With the study of doping limits (r²SCAN, against HSE06's band edges), we obtain for Cu2InAlO4 [C2/c] a p-type pinning level E_pin − E_VBM of -0.48 eV and an EC − EF at the n-type doping limit of 0.72 eV.